When a sheet of Al3BN4 is calculated with PBEsol (remark: doubtful: the cell and its end members may not have kept one structure), the ΔE_mix vs. isostructural 2D BN and 2D AlN is 192.8 meV per atom.